Simulation summary

Compound & Space group & Case & Theory & Remark & Substitution energy [eV] \\
\hline
In3GaSe3S & P3m1 & Ge substituting for Ga, 1 in 4 & LDA & doubtful: it includes the strain energy of another functional's geometry & 1.33 \\